DFT results

Calculations on Si: the Si(001) surface with 1 Cl, 1 F and 2 H added, structure 809bd2 with r2SCAN yield an energy relative to the starting structure of -2.91 eV.
Calculations on HfO2: the (−111) surface of monoclinic HfO2 with 1 N and 3 H added, and 2 O removed, structure 984987 with r2SCAN yield an energy relative to the starting structure of -2.67 eV.